Computed values

amorphous Si0.51B0.27Ba0.22Ox by r2SCAN+rVV10 (remark: a learned potential made the glass) => density ρ 3.181 g/cm^3, tensile modulus 53.602 GPa, mean number of nearest neighbours around a cation 4.592, mean nearest-neighbour bond distance 2.023 Å, formation energy per atom -2.963 eV atom⁻¹